With PBE0-D3(BJ)//ωB97X-D3(BJ), we obtain for the gas-phase ion-pair formation e⁻ + GaMe(CF3) → Ga(CF3)⁺ + CH3⁻ + e⁻ (remark: not checked against measurements) a minimum energy thermochemically required for the reaction at 0 K of 9.79 eV.

With r2SCAN-D4//ωB97X-D3(BJ), we obtain for the gas-phase dissociative electron attachment e⁻ + MoCl4(NMe2) → MoCl3(NMe2) + Cl⁻ (remark: not checked against measurements) a minimum energy thermochemically required for the reaction at 0 K of -0.99 eV.

Calculations on the appearance of Cl⁺ from gaseous La(SiH₃)Cl₂ under electron impact (co-products: La(SiH₃)Cl + 2 e⁻) with r2SCAN-D4//ωB97X-D3(BJ) (remark: not checked against measurements) yield a minimum energy thermochemically required for the reaction at 0 K of 18.29 eV.

Calculations on the SbClI⁺ + Cl + 2e⁻ channel in electron ionization of gaseous SbCl₂I with CCSD(T)//ωB97X-D3(BJ) (remark: not checked against measurements) yield a minimum energy thermochemically required for the reaction at 0 K of 11.25 eV.

With ωB97M-V//ωB97X-D3(BJ), we obtain for the gas-phase dissociative ionization e⁻ + AlMe2(OAc) → AlMe2⁺ + OAc + 2 e⁻ (remark: not checked against measurements) a minimum energy thermochemically required for the reaction at 0 K of 12.15 eV.

Calculations on the gas-phase dissociative ionization e⁻ + Sn(OH)(OiPr) → Sn(OH)⁺ + OiPr + 2 e⁻ with CCSD(T)//ωB97X-D3(BJ) (remark: not checked against measurements) yield a minimum energy thermochemically required for the reaction at 0 K of 10.43 eV.

Calculations on the gas-phase ion-pair formation e⁻ + BH2(SMe) → BH2⁺ + SMe⁻ + e⁻ with B2GP-PLYP-D3(BJ)//ωB97X-D3(BJ) (remark: not checked against measurements) yield a minimum energy thermochemically required for the reaction at 0 K of 11.16 eV.

With r2SCAN-D4//ωB97X-D3(BJ), we obtain for the gas-phase dissociative ionization e⁻ + Si(NCO)2 → Si(NCO)⁺ + NCO + 2 e⁻ (remark: not checked against measurements) a minimum energy thermochemically required for the reaction at 0 K of 11.71 eV.

Calculations on the gas-phase dissociative ionization e⁻ + GeMe3(NC4H8) → GeMe3 + NC4H8⁺ (rearranged) + 2 e⁻ (ligand: pyrrolidino) with ωB97M-V//ωB97X-D3(BJ) (remark: not checked against measurements) yield a minimum energy thermochemically required for the reaction at 0 K of 8.41 eV.

With CCSD(T)//ωB97X-D3(BJ), we obtain for the SiFCl₂⁺ + Cl + 2e⁻ channel in electron ionization of gaseous SiFCl₃ (remark: not checked against measurements) a minimum energy thermochemically required for the reaction at 0 K of 12.94 eV.

Calculations on the gas-phase dissociative ionization e⁻ + AuCl(PMe3) → AuCl⁺ + PMe3 + 2 e⁻ with r2SCAN-D4//ωB97X-D3(BJ) (remark: not checked against measurements) yield a minimum energy thermochemically required for the reaction at 0 K of 13.62 eV.

Calculations on the gas-phase dissociative ionization e⁻ + HfCpCl3 → HfCpCl2⁺ + Cl + 2 e⁻ with PBE0-D3(BJ)//ωB97X-D3(BJ) (remark: not checked against measurements) yield a minimum energy thermochemically required for the reaction at 0 K of 11.73 eV.

With PBE0-D3(BJ)//ωB97X-D3(BJ), we obtain for the gas-phase dissociative ionization e⁻ + AsO2Cl → AsO2⁺ + Cl + 2 e⁻ (remark: not checked against measurements) a minimum energy thermochemically required for the reaction at 0 K of 13.32 eV.

With ωB97M-V//ωB97X-D3(BJ), we obtain for the gas-phase dissociative electron attachment e⁻ + SbH2Et → SbHEt⁻ + H (remark: not checked against measurements) a minimum energy thermochemically required for the reaction at 0 K of 1.67 eV.

Calculations on the gas-phase DEA channel SeBr(NH₂) + e⁻ → SeBr⁻ + NH₂ with ωB97M-V//ωB97X-D3(BJ) (remark: not checked against measurements) yield a minimum energy thermochemically required for the reaction at 0 K of 0.10 eV.

Calculations on the gas-phase dissociative electron attachment e⁻ + GeH2Et → GeH2 + C2H5⁻ with ωB97M-V//ωB97X-D3(BJ) (remark: not checked against measurements) yield a minimum energy thermochemically required for the reaction at 0 K of 2.17 eV.